First-principles data

formula, symmetry, theory, remark, magnetic moment [μB/atom]
Bi2O5, "C2/c, monoclinic", HSE06, -, 0.00
LiMgTeBr, Pca21, r2SCAN+rVV10, -, 0.00
Al10Si2O19, "Pm, monoclinic", r²SCAN, -, 0.00
ZnMnZr2, "Fm-3m, cubic", r²SCAN, -, 0.52
Al15AuCu8Ag8S32, "P-4, tetragonal", r2SCANh, -, 0.03
Cd2Pd5Th, "P4/mmm, tetragonal", r²SCAN, -, 0.00
marcasite-type NaO2, -, r2SCAN+rVV10, -, 0.00
Ti5Pd2C4, R-3m, r²SCAN, -, 0.00
In2Pt6Ti, "P-3m1, trigonal", r²SCAN, -, 0.00
AlMgLiSi3As6, "P2_1, monoclinic", HSEsol, -, 0.00
PtAgO3, "Cmmm, orthorhombic", r²SCAN, -, 0.00
C4S6, "P2_1/c, monoclinic", r2SCAN+rVV10, -, 0.00
Mn2SiP4O14, "C2/c, monoclinic", r2SCAN+U, -, 0.00
Si2TeO7, P-31c, r2SCAN+U, -, 0.00
zircon-type VPrO4, -, r²SCAN, 4f moments left out, 0.00
Hf3Sc2Li2N6, "R-3m, rhombohedral", r²SCAN, -, 0.00